First-principles data

BCl3/Si(111):Cl, with each top-layer Si bonded to a single Cl, coverage 0.87 per nm², intact by RPBE-D3//r2SCAN+rVV10 (remark: not checked against measurements) → adsorption energy (negative if bound) -0.24 eV
Ir(CH2CHCH2)3 adsorbed on Ir(111) by optB88-vdW//rev-vdW-DF2 (remark: the same calculation in rev-vdW-DF2 missed its lab check) → adsorption energy E_ads (negative = bound) -1.41 eV, formation energy relative to Ir(s), CH4(g) and H2(g) 9.28 eV
Hf(NEtMe)4 adsorbed on α-cristobalite SiO2(101) with 2.4 OSiMe3 and 2.4 OH per nm², coverage 0.61 per nm², intact by HSE06-D3//r2SCAN+rVV10 (remark: not checked against measurements; one of several forms of this termination) → adsorption energy (negative if bound) -0.77 eV
atomic Cl on Si-precovered Mo(110) (14.3 Si/nm²), 1.12 nm² cell by r2SCAN+rVV10//rev-vdW-DF2 (remark: the same calculation in rev-vdW-DF2 missed its lab check on clean surfaces) → adsorption energy E_ads (negative = bound) -3.46 eV, E_ads − E_ads(clean surface), positive if weaker 1.11 eV
CH3CHCH2 adsorbed on N-terminated ε-TaN(10-11) by RPBE//rev-vdW-DF2 (remark: the same calculation in rev-vdW-DF2 missed its lab check) → adsorption energy E_ads (negative = bound) -0.95 eV, formation energy (reference species: CH4(g), H2(g)) 2.09 eV
Mo(CO)6 adsorbed on bare TiN(100), coverage 0.86 per nm², intact by RPA@PBEsol//r2SCAN+rVV10 (remark: not checked against measurements) → adsorption energy (negative if bound) -0.74 eV
Ta(OMe)5 adsorbed on bare Cu(111), coverage 0.67 per nm², intact by rev-vdW-DF2 (remark: the same calculation in r2SCAN+rVV10 missed its lab check; counts from the monomer, though the vapour can be largely dimers) → adsorption energy (negative if bound) -0.99 eV
GeCl4 on the hydroxylated (0001) face of alpha-phase Al2O3 bearing 15.3 bridging OH nm⁻², coverage 0.73 per nm², intact by rev-vdW-DF2//r2SCAN+rVV10 (remark: not checked against measurements) → adsorption energy (negative if bound) -0.43 eV
SiHCl3 surface species on C54-TiSi2(131) with Si and Ti in the outermost layer (axis lengths a < b < c) by optB88-vdW//rev-vdW-DF2 (remark: the same calculation in rev-vdW-DF2 missed its lab check) → adsorption energy E_ads (negative = bound) -1.03 eV, formation energy referenced to gas-phase HCl, SiH4 and H2 -3.53 eV
BuPO3H2 adsorbed on bare β-Mo2N(001), coverage 0.69 per nm², intact by rev-vdW-DF2 (remark: the same calculation in r2SCAN+rVV10 missed its lab check; partly dissociated, with a bond stretched by over 18%; the surface is metastable, as it has a lower form; at best metastable, as a reacted form is lower in r2SCAN+rVV10) → adsorption energy (negative if bound) -2.67 eV
HMe-amd adsorbed on Al/Sc-terminated Al3Sc(111), HMe-amd: N,N'-dimethylacetamidine by r2SCAN+rVV10//rev-vdW-DF2 (remark: the same calculation in rev-vdW-DF2 missed its lab check) → adsorption energy E_ads (negative = bound) -1.84 eV, formation energy referenced to gas-phase CH4, NH3 and H2 3.31 eV
Sn(NMe2)4 adsorbed on bare MgO(100), coverage 0.71 per nm², intact by RPBE-D3//r2SCAN+rVV10 (remark: not checked against measurements) → adsorption energy (negative if bound) -2.12 eV
Al(CH3CH(CH2)CH3)2(Me-amd) adsorbed on Al-terminated RuAl(100), Me-amd: N,N'-dimethylacetamidinate by RPBE//rev-vdW-DF2 (remark: the same calculation in rev-vdW-DF2 missed its lab check) → adsorption energy E_ads (negative = bound) 0.28 eV, ΔE_form (ref. Al(s), CH4(g), NH3(g), H2(g)) 11.11 eV
Hf(NEtMe)4 adsorbed on bare monoclinic ZrO2(-111), coverage 0.75 per nm², intact by rev-vdW-DF2//r2SCAN+rVV10 (remark: not checked against measurements) → adsorption energy (negative if bound) -2.97 eV
SiMe3(OH) adsorbed on fluorinated monoclinic HfO2(-111), with 18.3 F per nm², coverage 0.76 per nm², intact by RPBE-D3//r2SCAN+rVV10 (remark: not checked against measurements; the surface is metastable, as it has a lower form; a bond of the surface opens) → adsorption energy (negative if bound) -1.11 eV
MoOBr on Si-terminated Mo3Si(110) by rev-vdW-DF2 (remark: this method missed its lab check) → adsorption energy E_ads (negative = bound) -5.27 eV, ΔE_form (ref. Mo(s), HBr(g), H2O(g), H2(g)) -1.88 eV